{"formula": "Pb4SnSe2Te3", "sg": "Imm2", "case": "(100) surface, 8.9 Å film", "xc": "SOGGA", "CBM depth below vacuum [eV]": 3.81}
{"formula": "W₂S₃Te", "sg": "P2/m", "case": "atomically thin sheet, 3-layer-thick film", "xc": "rev-vdW-DF2", "remark": "doubtful", "CBM depth below vacuum [eV]": 3.55}
{"formula": "(1 0 0) Ca₂SnS₄ surface", "sg": "Pbam", "case": "d_slab = 17.6 Å", "xc": "HSE06", "CBM depth below vacuum [eV]": 4.62}
{"formula": "MgCdHg2Te4", "sg": "R3m", "case": "(11-20) surface, 11.5 Å film", "xc": "PBEsol", "CBM depth below vacuum [eV]": 4.20}
{"formula": "K₂CuCoH₆", "case": "(112̄0)-oriented slab, film thickness ~11 Å, plane indexed on the ordered lattice, Cl replacing the outermost H atoms", "xc": "PBEsol", "CBM depth below vacuum [eV]": 4.74}
{"formula": "TaMoReS6", "sg": "Cm", "case": "sheet, 2 layers", "xc": "LDA", "remark": "doubtful", "CBM depth below vacuum [eV]": 4.63}
{"formula": "(0 1 0) Rb₂P₂MnS₆ surface", "sg": "P2₁/c", "case": "d_slab = 12.2 Å", "xc": "GAM", "CBM depth below vacuum [eV]": 2.45}
{"formula": "(112̄0) RbGaSbH surface", "sg": "P3m1", "case": "d_slab = 4.4 Å", "xc": "r2SCAN", "CBM depth below vacuum [eV]": 2.64}
{"formula": "(112̄0) Pb₄SSe₂Te surface", "sg": "R3m", "case": "d_slab = 8.7 Å", "xc": "r2SCAN", "CBM depth below vacuum [eV]": 3.37}
{"formula": "(0 0 1) plumbic oxide surface", "sg": "Pnnm", "case": "d_slab = 8.5 Å", "xc": "PBEsol", "CBM depth below vacuum [eV]": 6.49}
{"formula": "WMo₂S₃Te₃", "sg": "Cm", "case": "atomically thin sheet, 1-layer-thick film", "xc": "r²SCAN+rVV10", "remark": "doubtful", "CBM depth below vacuum [eV]": 4.85}
{"formula": "(0 0 1) RbHgSbSe₃ surface", "sg": "P2₁/c", "case": "d_slab = 12.6 Å", "xc": "HISS", "CBM depth below vacuum [eV]": 2.62}
{"formula": "Ag2TeS", "sg": "Cmc21", "case": "(110) surface, 12.2 Å film", "xc": "HSE06", "remark": "doubtful", "CBM depth below vacuum [eV]": 3.98}
{"formula": "(112̄0) KLiRhF₆ surface", "sg": "P312", "case": "d_slab = 7.8 Å", "xc": "r²SCAN+D3(BJ)", "CBM depth below vacuum [eV]": 7.12}
{"formula": "(112̄0) RaCa₂Sb₂ surface", "sg": "P3̄m1", "case": "d_slab = 10.3 Å", "xc": "PBEsol", "CBM depth below vacuum [eV]": 2.61}
{"formula": "(1 0 0) lead metastannate surface", "sg": "C2/m", "case": "d_slab = 12.5 Å", "xc": "MVS", "CBM depth below vacuum [eV]": 4.41}